Relaxed structures from a DFT study of these cases:
- C on O's site with added H near the interface of amorphous HfO2 on amorphous InGa3Zn2O8
- C on O's site near the interface of amorphous HfO2 on amorphous InGa3Zn2O8

They can include metastable forms and reference structures, such as a clean host or a free molecule. Learned potentials proposed many of the starting structures, and made any amorphous part.

A periodic cell (CGa30HHf40In10O159Zn20, charge +4, net moment 1 μB), relaxed in r2SCAN:
261
Lattice="11 0 0 0 11 0 0 0 25.96" pbc="T T T"
O 6.284 8.472 0.051
Ga 0.81 4.875 0.26
O 0.574 1.339 0.35
Ga 1.805 9.363 0.555
O 4.295 0.02 0.661
O 4.423 5.877 0.673
O 0.557 8.034 0.836
O 3.452 8.514 0.92
Zn 4.804 1.931 1.017
O 10.254 5.849 0.983
In 9.7 2.442 1.091
O 7.719 9.993 1.357
O 1.827 5.509 1.727
Zn 7.281 0.846 1.772
O 7.125 5.807 1.793
Zn 7.065 7.967 1.821
In 9.791 9.827 1.855
O 1.024 10.38 1.921
Ga 1.397 1.301 2.108
Ga 4.502 9.762 2.094
O 3.154 2.029 2.151
O 6.289 2.503 2.222
Ga 0.536 6.788 2.317
O 9.015 7.782 2.312
O 0.594 3.041 2.354
O 9.346 0.883 2.51
Ga 8.901 5.618 2.525
In 3.501 6.743 2.472
O 8.924 3.731 2.569
Zn 5.975 4.4 2.612
Zn 2.623 3.828 2.703
O 5.239 8.054 2.883
O 5.77 10.986 3.002
O 1.746 7.864 3.182
O 4.248 4.845 3.378
O 3.343 10.177 3.464
Zn 4.093 1.011 3.647
O 10.596 5.812 3.589
Zn 7.823 2.677 3.748
Ga 1.529 9.667 3.717
Ga 0.153 4.059 3.87
O 1.195 0.745 4.049
O 10.35 9.603 3.987
O 8.182 6.051 4.285
In 10.135 0.732 4.53
In 9.117 7.909 4.492
Ga 6.758 10.579 4.465
O 1.885 4.236 4.583
Ga 5.517 7.814 4.723
O 7.155 8.828 4.698
O 8.046 0.921 4.944
O 6.569 3.614 4.87
O 3.5 6.829 4.855
O 10.195 2.924 4.985
O 3.747 1.936 5.233
Ga 3.473 4.982 5.169
Ga 7.248 5.156 5.53
O 1.697 9.351 5.602
O 5.91 6.37 5.748
O 5.926 0.134 6.011
In 2.007 1.118 5.975
Zn 5.157 2.848 6.079
Ga 2.81 8.005 6.052
O 4.627 8.595 6.365
O 9.805 7.824 6.46
O 10.874 0.235 6.557
Zn 0.082 9.233 6.682
Ga 7.496 0.978 6.784
Ga 10.518 3.292 6.752
O 4.148 4.444 6.832
Ga 4.81 10.262 7.139
O 1.148 2.572 7.227
O 10.527 5.044 7.232
O 7.955 5.107 7.247
O 3.136 10.982 7.431
O 9.168 2.21 7.54
O 6.375 2.271 7.499
Zn 5.689 7.121 7.465
Ga 9.15 6.537 7.603
O 2.117 7.371 7.645
O 8.368 10.642 7.797
Zn 0.998 5.828 7.994
Ga 9.982 0.537 8.177
O 7.463 7.516 8.247
In 7.797 3.509 8.595
Ga 4.271 4.534 8.736
O 0.504 9.703 8.668
O 5.853 10.268 8.658
Zn 1.854 2.406 8.925
Ga 7.537 9.274 8.863
Ga 2.288 10.228 8.888
O 4.62 6.496 8.988
Zn 5.543 1.385 9.112
O 3.842 2.742 9.158
O 10.283 6.8 9.182
O 2.37 5.317 9.362
Ga 2.892 7.281 9.381
O 3.55 9.051 9.53
O 6.112 4.431 9.652
O 7.283 1.871 9.931
O 2.105 0.659 10.003
O 10.003 0.878 10.004
Ga 10.837 8.563 10.005
O 9.048 9.188 10.129
In 6.386 6.449 10.295
O 8.895 4.077 10.442
O 6.492 8.65 10.525
O 0.984 2.956 10.592
Ga 9.647 5.772 10.629
O 1.457 7.681 10.623
Ga 4.955 9.763 10.627
O 4.989 0.596 10.811
Ga 8.389 0.802 10.916
Ga 1.73 4.582 10.971
Zn 0.574 0.409 11.095
In 3.462 1.923 11.161
O 8.25 6.723 11.236
Zn 7.085 3.318 11.316
O 3.42 4.04 11.572
O 0.129 5.27 11.642
Ga 8.062 8.638 11.67
O 0.272 9.554 11.83
In 10.243 3.04 11.979
O 7.846 10.545 12.146
O 5.43 6.294 12.152
O 4.502 9.189 12.342
O 8.37 2.02 12.379
Ga 1.322 8.031 12.518
Ga 4.041 5.294 12.701
O 0.109 1.258 12.807
C 5.835 3.18 12.94
O 3.075 1.09 12.995
O 2.442 6.403 12.953
Zn 5.766 7.943 13.18
O 10.748 7.339 13.334
O 1.335 3.656 13.401
O 7.678 8.198 13.407
Zn 10.523 10.347 13.409
Zn 3.808 10.35 13.585
O 9.71 4.173 13.73
O 5.87 2.291 13.775
Hf 0.32 5.439 13.813
Hf 7.588 0.585 13.95
Hf 1.637 1.873 14.12
O 2.088 8.613 14.232
H 6.846 5.178 14.318
Zn 9.075 7.531 14.534
O 4.223 5.197 14.554
O 9.081 10.565 14.705
Hf 3.212 7.015 14.924
O 5.022 7.939 14.993
O 0.583 10.861 15.011
O 6.958 4.564 15.058
O 6.225 10.626 15.068
O 8.489 2.041 15.225
O 1.595 5.767 15.411
O 3.254 10.707 15.355
O 9.935 5.929 15.483
O 3.096 2.696 15.606
Hf 4.994 3.613 15.604
Hf 8.941 4.037 15.654
O 0.472 2.177 15.801
Hf 9.969 0.875 16.087
Hf 1.542 9.541 16.135
O 8.03 7.944 16.186
Hf 6.273 8.939 16.294
O 2.8 7.911 16.721
O 10.964 8.162 16.677
O 5.55 1.997 16.814
Hf 4.126 0.561 16.881
O 10.729 4.136 16.995
Hf 0.412 6.183 17
Hf 1.66 3.13 17.202
O 5.145 4.504 17.3
O 8.166 4.493 17.48
O 10.245 10.471 17.523
O 5.535 7.421 17.683
O 4.998 9.915 17.677
O 2.32 10.661 17.683
O 9.376 1.92 17.828
Hf 9.152 8.623 17.799
O 7.542 9.901 17.869
O 1.961 4.98 17.97
O 3.249 2.233 18.122
Hf 6.742 5.817 18.13
Hf 3.707 8.113 18.554
O 0.831 1.925 18.666
Hf 5.174 2.984 18.835
O 8.17 7.057 18.783
Hf 9.898 3.762 18.889
O 10.608 5.885 18.866
O 1.664 7.698 19.067
Hf 10.05 0.594 19.239
O 4.644 0.844 19.326
Hf 6.507 10.947 19.346
Hf 2.517 0.723 19.486
O 3.795 6.424 19.646
O 10.107 8.537 19.596
O 6.83 2.099 19.666
O 6.057 4.794 19.657
Hf 1.679 5.766 19.912
O 3.284 9.567 20.045
O 8.652 4.655 20.152
O 0.735 10.861 20.167
O 8.411 10.9 20.216
O 0.561 4.055 20.285
O 9.727 2.24 20.464
Hf 9.409 6.597 20.499
O 4.26 3.399 20.581
Hf 0.9 8.86 20.611
O 6.148 9.86 20.952
O 2.315 1.823 21.209
Hf 7.486 3.346 21.291
Hf 4.658 5.4 21.329
O 0.361 6.871 21.274
O 8.031 7.784 21.372
Hf 0.437 2.472 21.568
O 2.571 5.621 21.724
Hf 4.311 9.156 21.91
Hf 8.186 9.711 21.916
O 5.245 7.278 21.998
O 10.301 9.538 22.012
O 6.578 4.962 22.11
O 2.287 8.484 22.146
Hf 4.112 2.216 22.287
O 9.101 5.762 22.432
O 4.149 0.107 22.487
O 6.147 2.21 22.49
O 8.596 2.953 22.931
O 4.168 4.133 23.034
Hf 7.233 6.743 23.004
O 0.396 3.613 23.139
Hf 1.587 6.793 23.13
O 0.406 1.038 23.218
O 7.255 8.769 23.561
O 8.719 10.841 23.559
Hf 10.726 10.225 23.847
Hf 9.555 4.503 23.955
O 0.308 8.239 23.997
O 4.281 9.032 23.998
O 3.123 1.796 24.124
Hf 7.075 2.252 24.433
O 3.095 6.466 24.371
O 5.803 6.065 24.501
O 6.041 0.365 24.649
O 0.281 5.839 24.555
Hf 3.904 10.929 24.605
Hf 1.189 2.272 24.689
O 8.5 6.474 24.744
O 1.879 10.309 24.941
Hf 4.099 4.601 24.985
O 7.997 3.925 25.168
Hf 7.504 10.06 25.215
O 5.391 3.057 25.422
Hf 4.639 7.556 25.367
O 10.62 3.534 25.532
O 2.275 3.891 25.513
Hf 10.168 7.399 25.45
O 9.62 9.454 25.551
O 8.169 1.269 25.875
Zn 7.105 5.468 25.894

A periodic cell (CGa30HHf40In10O159Zn20, charge +4, net moment 1 μB), relaxed in r2SCAN:
261
Lattice="11 0 0 0 11 0 0 0 25.96" pbc="T T T"
Ga 0.874 4.824 0.225
O 0.608 1.283 0.389
Ga 1.834 9.296 0.558
O 4.529 5.694 0.7
O 0.652 7.904 0.733
O 4.317 10.956 0.676
O 10.25 5.785 0.938
O 3.494 8.425 0.922
Zn 4.764 1.873 0.99
In 9.722 2.404 1.104
O 7.643 9.921 1.331
Zn 7.254 0.821 1.722
O 1.834 5.481 1.716
O 7.219 5.847 1.663
Zn 7.105 7.932 1.801
In 9.755 9.822 1.843
O 1 10.299 1.912
Ga 1.395 1.269 2.123
O 6.212 2.595 2.135
Zn 5.741 4.555 2.05
Ga 4.528 9.745 2.118
O 3.153 1.996 2.172
Ga 0.493 6.756 2.275
O 9.104 7.785 2.302
O 0.596 3.019 2.383
O 9.31 0.83 2.481
Ga 8.897 5.531 2.525
In 3.459 6.752 2.468
O 8.873 3.664 2.566
Zn 2.652 3.814 2.7
O 5.261 8.039 2.854
O 5.77 0.035 3.026
O 1.678 7.836 3.188
O 4.275 4.887 3.359
O 3.333 10.13 3.464
Zn 7.528 2.811 3.629
O 10.571 5.761 3.558
Zn 4.043 0.98 3.692
Ga 1.483 9.658 3.704
Ga 0.206 4.053 3.897
O 1.171 0.732 4.031
O 10.315 9.635 4.03
O 8.126 6.037 4.257
In 9.076 7.914 4.446
In 10.086 0.798 4.488
Ga 6.761 10.622 4.497
O 1.937 4.274 4.582
Ga 5.507 7.824 4.699
O 7.128 8.855 4.699
O 3.511 6.897 4.848
O 8.028 0.961 4.944
O 10.28 2.922 5.019
O 6.618 3.506 5.128
Ga 3.527 5.039 5.14
O 3.688 1.903 5.284
Ga 7.215 5.15 5.548
O 1.665 9.42 5.594
O 5.891 6.393 5.76
O 5.924 0.208 6.035
In 1.907 1.154 6.002
Ga 2.805 8.096 6.026
Zn 5.09 2.812 6.153
O 4.613 8.677 6.343
O 9.751 7.895 6.413
O 10.814 0.344 6.565
Zn 10.977 9.362 6.563
Ga 7.507 1.113 6.772
Ga 10.48 3.329 6.785
O 4.118 4.481 6.833
O 10.564 5.125 7.088
Ga 4.785 10.347 7.137
O 1.099 2.612 7.326
O 7.958 5.142 7.273
Zn 5.644 7.244 7.432
O 3.104 0.036 7.459
Ga 9.167 6.541 7.494
O 6.32 2.279 7.615
O 9.114 2.28 7.577
O 2.105 7.491 7.63
Zn 1.055 5.892 7.813
O 8.338 10.761 7.833
Ga 9.959 0.623 8.266
O 7.405 7.595 8.252
O 0.402 9.869 8.635
In 7.739 3.55 8.703
Ga 4.327 4.645 8.699
O 5.785 10.249 8.686
Ga 7.496 9.374 8.827
Zn 1.965 2.575 8.947
Ga 2.217 10.334 8.907
O 4.606 6.645 9.012
O 10.281 6.884 9.032
Zn 5.484 1.43 9.183
O 3.88 2.909 9.304
O 2.372 5.436 9.275
Ga 2.846 7.373 9.38
O 6.084 4.597 9.61
O 3.416 9.135 9.649
Ga 10.715 8.615 9.821
O 1.97 0.772 9.985
O 9.919 1.112 10.147
O 7.166 2.007 10.108
O 8.996 9.295 10.061
O 9.194 4.1 10.174
In 6.481 6.59 10.151
Ga 9.68 5.84 10.459
O 1.27 7.786 10.585
O 6.479 8.711 10.611
Ga 4.903 9.777 10.673
O 4.882 0.596 10.815
O 1.444 3.15 10.779
Ga 1.775 4.942 10.956
Ga 8.275 0.965 11.123
O 8.334 6.836 11.102
Zn 0.547 0.425 11.201
In 3.363 1.911 11.289
Zn 6.451 3.155 11.604
O 0.068 5.324 11.565
In 10.339 3.104 11.696
Ga 8.11 8.75 11.667
O 0.038 9.7 11.917
O 2.769 5.958 12.108
O 4.601 3.316 12.266
O 8.107 10.583 12.323
H 7.825 5.37 12.436
O 5.834 5.92 12.351
Ga 1.022 8.21 12.409
O 4.529 9.213 12.411
O 7.775 2.065 12.625
Ga 4.177 5.013 12.695
O 10.868 1.424 12.814
C 6.845 5.065 12.783
O 2.632 0.783 12.883
O 10.669 7.318 13.271
O 1.342 3.695 13.423
O 7.69 8.166 13.359
Zn 5.819 8.252 13.386
Zn 10.158 10.573 13.431
O 9.596 4.089 13.516
Zn 3.37 10.125 13.604
Hf 0.151 5.37 13.696
O 2.187 8.403 13.839
O 6.784 4.63 14.043
Hf 7.405 0.831 14.219
Hf 1.557 1.88 14.163
O 4.058 5.227 14.536
Zn 9.003 7.591 14.57
O 8.938 10.726 14.943
O 5.797 1.964 14.959
Hf 3.133 7.053 14.966
O 0.564 10.994 15.008
O 4.986 7.856 15.08
O 9.751 5.888 15.226
O 6.074 10.467 15.186
Hf 8.572 4.171 15.322
O 1.42 5.844 15.261
O 8.537 2.174 15.361
O 3.267 2.383 15.38
Hf 5.116 3.781 15.446
O 3.117 10.484 15.512
O 0.632 2.382 15.975
Hf 10.056 1.025 16.171
Hf 4.628 0.647 16.259
O 7.887 7.736 16.284
Hf 1.338 9.591 16.369
O 6.857 4.575 16.48
Hf 6.193 8.884 16.488
O 10.827 7.956 16.631
O 2.646 7.885 16.676
Hf 0.116 5.917 16.858
O 9.832 4.247 16.997
Hf 2.238 2.934 17.188
O 4.326 3.849 17.246
O 10.442 10.397 17.375
O 6.037 1.294 17.653
O 4.865 9.916 17.681
O 1.615 4.734 17.848
O 5.425 7.379 17.763
Hf 9.17 8.587 17.766
O 3.531 1.527 17.892
O 7.561 9.825 17.899
O 9.539 1.7 18.008
Hf 6.772 5.957 17.982
O 2.131 10.108 18.033
Hf 3.546 8.25 18.525
O 1.157 2 18.65
O 8.331 6.927 18.764
Hf 5.268 2.83 18.877
Hf 10.346 3.447 18.891
O 10.73 5.9 18.87
O 1.623 7.74 19.195
Hf 6.525 0.095 19.341
O 5.952 4.827 19.294
Hf 10.097 0.231 19.357
Hf 2.732 0.504 19.489
O 3.674 6.382 19.517
O 10.093 8.968 19.505
O 8.776 4.352 19.789
O 6.969 2.182 19.855
Hf 1.674 5.765 19.85
O 4.724 0.996 20.059
O 3.432 9.545 20.142
O 0.846 10.882 20.319
O 8.352 10.905 20.283
O 4.142 3.432 20.429
O 0.644 4.005 20.417
O 9.959 2.009 20.491
Hf 9.442 6.228 20.466
Hf 0.871 8.853 20.714
O 6.202 9.719 20.923
Hf 4.611 5.32 21.135
O 2.433 1.654 21.215
O 0.281 6.83 21.281
Hf 7.761 3.294 21.37
O 8.236 7.572 21.391
Hf 0.605 2.278 21.605
O 2.572 5.628 21.68
O 6.558 4.88 21.826
O 5.282 7.154 21.931
Hf 4.447 9.075 21.928
Hf 8.139 9.553 21.866
O 10.293 9.502 22.006
Hf 4.269 2.052 22.097
O 9.011 5.196 22.203
O 2.317 8.438 22.157
O 6.285 2.196 22.512
O 4.286 10.988 22.56
O 4.207 4.02 22.89
Hf 7.164 6.582 22.877
O 8.745 2.693 23.049
Hf 1.648 6.745 23.114
O 0.506 3.456 23.184
O 0.453 0.912 23.263
O 7.154 8.627 23.456
O 8.672 10.672 23.546
Hf 10.686 10.149 23.849
Hf 9.648 4.334 23.954
O 0.317 8.182 23.967
O 4.309 8.91 24.044
O 3.202 1.72 24.065
Hf 7.136 2.139 24.442
O 5.825 5.923 24.425
O 3.135 6.35 24.382
O 0.325 5.755 24.504
O 8.607 6.363 24.487
Hf 3.928 10.848 24.596
O 6.08 0.264 24.689
Hf 1.285 2.167 24.706
Hf 4.148 4.444 24.822
O 1.921 10.261 24.965
O 8.043 3.855 25.147
Hf 7.481 9.903 25.169
O 5.425 2.966 25.392
Hf 10.195 7.313 25.402
Hf 4.662 7.423 25.375
O 2.34 3.811 25.512
O 10.692 3.458 25.558
O 9.602 9.342 25.565
Zn 7.242 5.482 25.764
O 8.225 1.196 25.907
O 6.376 8.26 25.933

A periodic cell (CGa30HHf40In10O159Zn20, charge +3), relaxed in r2SCAN:
261
Lattice="11 0 0 0 11 0 0 0 25.96" pbc="T T T"
Ga 0.867 4.835 0.2
O 0.601 1.278 0.382
Ga 1.823 9.295 0.555
O 4.516 5.699 0.701
O 0.635 7.908 0.733
O 4.303 10.951 0.674
O 10.239 5.791 0.931
O 3.482 8.423 0.925
Zn 4.753 1.868 0.981
In 9.723 2.397 1.106
O 7.635 9.923 1.33
Zn 7.249 0.821 1.72
O 1.819 5.466 1.705
O 7.197 5.838 1.657
Zn 7.082 7.929 1.807
In 9.741 9.81 1.848
O 0.992 10.29 1.917
Ga 1.385 1.246 2.123
O 6.198 2.584 2.139
Zn 5.721 4.547 2.053
Ga 4.504 9.736 2.12
O 3.139 1.984 2.167
Ga 0.484 6.741 2.268
O 9.074 7.773 2.306
O 0.575 2.988 2.392
O 9.304 0.823 2.489
Ga 8.881 5.536 2.514
In 3.452 6.732 2.471
O 8.863 3.665 2.558
Zn 2.627 3.799 2.697
O 5.236 8.027 2.873
O 5.757 0.019 3.016
O 1.676 7.817 3.176
O 4.251 4.865 3.363
O 3.315 10.131 3.47
Zn 7.521 2.813 3.631
O 10.557 5.751 3.553
Zn 4.05 0.982 3.686
Ga 1.472 9.63 3.718
Ga 0.171 4.033 3.893
O 1.155 0.706 4.039
O 10.302 9.61 4.019
O 8.108 6.027 4.244
In 10.072 0.774 4.504
In 9.068 7.893 4.462
Ga 6.74 10.592 4.487
O 1.905 4.249 4.568
Ga 5.481 7.804 4.724
O 7.111 8.828 4.697
O 8.009 0.925 4.945
O 3.486 6.86 4.864
O 10.232 2.922 5.025
O 6.605 3.501 5.127
Ga 3.488 5.002 5.156
O 3.693 1.909 5.273
Ga 7.213 5.143 5.545
O 1.641 9.346 5.604
O 5.881 6.372 5.774
O 5.889 0.16 6.023
In 1.92 1.127 5.983
Ga 2.776 8.027 6.071
Zn 5.077 2.822 6.18
O 9.738 7.857 6.432
O 4.589 8.626 6.375
O 10.806 0.294 6.562
Zn 10.978 9.306 6.619
Ga 7.473 1.05 6.766
Ga 10.474 3.315 6.794
O 4.077 4.468 6.857
O 10.539 5.084 7.228
Ga 4.766 10.303 7.152
O 1.111 2.593 7.258
O 7.961 5.141 7.258
O 3.071 10.984 7.437
Zn 5.609 7.161 7.471
O 6.325 2.242 7.601
O 9.116 2.252 7.587
Ga 9.148 6.551 7.573
O 2.077 7.417 7.672
O 8.319 10.704 7.811
Zn 1.001 5.842 8.025
Ga 9.935 0.569 8.239
O 7.387 7.567 8.272
In 7.726 3.547 8.652
O 0.379 9.837 8.671
O 5.795 10.289 8.683
Ga 4.239 4.585 8.758
Ga 7.464 9.341 8.849
Zn 1.874 2.43 8.925
Ga 2.205 10.266 8.9
O 4.559 6.61 9.048
O 10.261 6.916 9.124
Zn 5.504 1.385 9.187
O 3.824 2.768 9.208
O 2.357 5.367 9.429
Ga 2.821 7.344 9.419
O 6.04 4.576 9.509
O 3.466 9.112 9.585
O 2.038 0.685 10.02
Ga 10.718 8.67 9.99
O 9.861 1.003 10.099
O 7.134 2.045 10.132
O 8.938 9.322 10.132
In 6.437 6.525 10.19
O 8.972 4.158 10.327
O 0.993 2.965 10.593
Ga 9.677 5.851 10.559
O 1.346 7.828 10.604
O 6.396 8.66 10.601
Ga 4.852 9.743 10.733
O 4.943 0.567 10.876
Ga 8.228 0.866 11.031
Ga 1.755 4.555 11.038
Zn 0.511 0.49 11.14
O 8.288 6.856 11.132
In 3.423 1.893 11.216
Zn 6.912 3.404 11.544
O 3.5 4.032 11.585
O 0.151 5.346 11.558
Ga 7.995 8.757 11.694
In 10.138 3.047 11.811
O 0.126 9.673 11.879
O 7.739 10.609 12.266
O 5.67 6.011 12.362
O 4.397 9.098 12.425
O 8.199 2.08 12.515
H 7.635 5.524 12.508
Ga 1.192 8.138 12.48
C 6.731 4.97 12.747
Ga 3.943 5.344 12.72
O 0.006 1.402 12.83
O 2.852 0.926 12.945
O 2.457 6.485 12.852
O 10.674 7.368 13.246
O 1.393 3.756 13.31
Zn 5.742 8.028 13.324
O 7.629 8.197 13.396
O 9.646 4.195 13.536
Zn 10.435 10.541 13.482
Hf 0.239 5.459 13.688
Zn 3.419 10.168 13.66
Hf 7.487 0.836 14.11
Hf 1.628 1.973 14.129
O 6.774 4.723 14.119
O 1.987 8.681 14.152
Zn 8.991 7.593 14.526
O 4.068 5.225 14.551
O 5.844 2.043 14.805
O 9.044 10.788 14.815
Hf 3.068 7.085 14.923
O 0.663 0.093 15.029
O 4.928 7.906 15.074
O 9.779 5.952 15.238
O 6.166 10.557 15.195
O 8.582 2.225 15.299
Hf 8.588 4.241 15.314
O 1.435 5.81 15.348
O 3.338 2.461 15.373
Hf 5.202 3.853 15.442
O 3.221 10.566 15.556
O 0.681 2.486 15.929
Hf 10.109 1.108 16.132
Hf 4.702 0.756 16.203
O 7.876 7.779 16.271
Hf 1.391 9.601 16.295
Hf 6.184 8.928 16.449
O 6.901 4.607 16.537
O 10.843 7.994 16.632
O 2.651 7.898 16.693
Hf 0.112 5.96 16.878
O 9.842 4.29 17.004
Hf 2.288 3.004 17.168
O 4.365 3.914 17.253
O 10.431 10.445 17.319
O 6.078 1.382 17.619
Hf 9.18 8.631 17.729
O 4.938 9.983 17.723
O 5.428 7.43 17.757
O 3.567 1.579 17.862
O 1.623 4.763 17.893
O 7.585 9.877 17.861
O 9.574 1.753 17.972
Hf 6.772 6.011 17.996
O 2.162 10.118 18.002
Hf 3.547 8.289 18.507
O 1.195 2.038 18.612
O 8.356 6.961 18.75
Hf 5.28 2.877 18.866
Hf 10.378 3.486 18.886
O 10.738 5.906 18.898
O 1.624 7.758 19.198
Hf 6.503 0.104 19.287
Hf 10.082 0.254 19.311
O 5.965 4.876 19.322
Hf 2.73 0.539 19.43
O 3.683 6.421 19.527
O 10.104 9.007 19.474
O 8.797 4.375 19.806
O 6.969 2.209 19.852
Hf 1.684 5.788 19.855
O 4.722 1.022 20.03
O 3.404 9.576 20.145
O 0.834 10.921 20.278
O 8.338 10.922 20.251
O 4.143 3.46 20.422
O 0.668 4.013 20.434
O 9.971 2.023 20.462
Hf 9.445 6.257 20.467
Hf 0.881 8.895 20.687
O 6.191 9.736 20.899
Hf 4.617 5.346 21.131
O 2.436 1.657 21.198
O 0.282 6.861 21.284
Hf 7.755 3.314 21.354
O 8.223 7.601 21.38
Hf 0.608 2.275 21.588
O 2.58 5.653 21.689
O 6.559 4.895 21.841
Hf 8.125 9.583 21.843
O 5.285 7.177 21.933
Hf 4.439 9.096 21.909
O 10.284 9.526 21.988
Hf 4.266 2.063 22.074
O 9.011 5.239 22.217
O 2.306 8.469 22.16
O 6.28 2.205 22.51
O 4.295 0.002 22.557
O 4.203 4.024 22.886
Hf 7.166 6.604 22.875
O 8.743 2.703 23.03
Hf 1.64 6.775 23.101
O 0.493 3.448 23.181
O 0.455 0.91 23.255
O 7.152 8.65 23.451
O 8.659 10.692 23.538
Hf 10.667 10.159 23.834
Hf 9.645 4.336 23.941
O 0.298 8.196 23.962
O 4.305 8.919 24.037
O 3.192 1.723 24.058
Hf 7.13 2.146 24.431
O 5.811 5.935 24.422
O 3.118 6.36 24.385
O 0.314 5.766 24.492
O 8.587 6.384 24.5
Hf 3.921 10.855 24.59
O 6.074 0.275 24.697
Hf 1.277 2.168 24.699
Hf 4.141 4.452 24.811
O 1.921 10.261 24.966
O 8.031 3.865 25.125
Hf 7.471 9.908 25.165
O 5.418 2.973 25.391
Hf 10.181 7.321 25.396
Hf 4.647 7.431 25.368
O 2.333 3.815 25.499
O 10.684 3.463 25.558
O 9.587 9.35 25.56
Zn 7.225 5.484 25.757
O 8.221 1.209 25.906
O 6.362 8.268 25.935
